DFT results

Formula & Space group & Case & Functional & Remark & Result \\
\hline
ZrO2 & P42/nmc & interstitial Zr & r2SCAN with HSE06 band edges & further charges may be stable & (+1/0) charge transition level above the VBM 4.17 eV; (+1/0) charge transition level below the CBM 1.54 eV \\
β-silicon nitride & - & complex formed by hafnium at the silicon position and a silicon antisite on the nitrogen site & HSE06 hybrid DFT & Hf_Si–Si_N(+3) may not be converged & (+3/+1) charge transition level above the VBM 1.62 eV; (+3/+1) charge transition level below the CBM 4.15 eV \\